First-principles data

- tetragonal Li₄PbSe₂I₂ (space group P4/mmm): PET-OMat-S (machine-learned potential) shear modulus (Hill average) 10.77 GPa, Young's modulus (Hill average) 28.00 GPa, elastic constant C11 41.18 GPa, elastic constant C12 18.06 GPa, elastic constant C13 15.09 GPa, elastic constant C33 32.74 GPa
- orthorhombic NbVB₄ (space group Immm): PET-MAD-S 1.6 (machine-learned potential) shear modulus (Hill average) 205.2 GPa, Young's modulus (Hill average) 469.8 GPa, highest zone-centre vibration of the computed cell 843.0 cm⁻¹, energy of mixing from NbB2 and VB2 in the P6/mmm structure 35.02 meV/atom, Poisson's ratio (Hill average) 0.145, longitudinal speed of sound in a polycrystal 9.041 km/s
- trigonal Sn₂Ge₇Si₃ (space group P3m1): GFN1-xTB (tight binding) shear modulus (Hill average) 27.35 GPa, Young's modulus (Hill average) 72.41 GPa, elastic constant C11 105.6 GPa, elastic constant C12 49.81 GPa, elastic constant C13 43.71 GPa, elastic constant C33 131.8 GPa
- monoclinic ordered InSe₀.₇₅S₀.₂₅ (space group Cm): PET-MAD-S 1.6+D3(BJ) (machine-learned potential) shear modulus (Hill average) 16.10 GPa, Young's modulus (Hill average) 41.02 GPa, Poisson's ratio (Hill average) 0.274
- monoclinic ordered AlP₀.₇₅As₀.₂₅ (space group Pm): GFN1-xTB (tight binding) shear modulus (Hill average) 35.34 GPa, Young's modulus (Hill average) 90.61 GPa, Poisson's ratio (Hill average) 0.282, Vickers hardness (empirical estimate) 5.337 GPa
- tetragonal Ba₂TiRuO₆ (space group P4/mmm): MACE-MPA-0 (machine-learned potential) shear modulus (Hill average) 79.52 GPa, Young's modulus (Hill average) 205.1 GPa, elastic constant C11 249.5 GPa, elastic constant C12 121.4 GPa, elastic constant C13 120.0 GPa, elastic constant C33 241.8 GPa
- trigonal CdSnSb₂ (space group P3m1): PET-OMat-S (machine-learned potential) shear modulus (Hill average) 12.41 GPa, Young's modulus (Hill average) 33.33 GPa, elastic constant C11 56.88 GPa, elastic constant C12 37.15 GPa, elastic constant C13 17.96 GPa, elastic constant C33 59.93 GPa
- Ga4Sb3As (space group P-43m): PET-OMat-S (machine-learned potential) shear modulus (Hill average) 30.01 GPa, Young's modulus (Hill average) 74.23 GPa, energy of mixing from GaSb and GaAs in the F-43m structure 17.49 meV/atom, Poisson's ratio (Hill average) 0.237, Vickers hardness (empirical estimate) 4.531 GPa, longitudinal speed of sound in a polycrystal 4.070 km/s